First-principles data

[hybrid DFT (HSE06)] wurtzite GaN, Fe–Mg complex (Fe(Ga)–Mg(Ga)), charge 0, spin 2, about Cs symmetry, nucleus: Ga with 4 N at 1.94 to 1.97 Å, 3.2 Å from the atom with the most spin, mean of 2 alike: ⁶⁹Ga nuclear quadrupole coupling eQV_zz/h = 7.58 MHz, quadrupolar asymmetry parameter η_Q = 0.36, net unpaired spin inside the atomic Voronoi polyhedron = 0.010 electrons, s-projected spin magnetization within the atom's PAW sphere = 0.003 electrons, p-orbital spin population in the atom's PAW sphere = 0.006 electrons, d-orbital spin population in the atom's PAW sphere = 0.002 electrons
[r2SCAN on HSE06 geometries] beta-Ga2O3 (#12), Hg dopant on a Ga site (Hg(Ga)), charge +1, spin 1, on the Ga site with 6 O at a mean 2.00 Å, about Cs symmetry, nucleus: Ga with 4 O at 1.82 to 1.86 Å, 3.39 Å from the atom with the most spin, mean of 2 alike: ⁶⁹Ga nuclear quadrupole coupling eQV_zz/h = 14.7 MHz, net unpaired spin inside the atomic Voronoi polyhedron = 0.000 electrons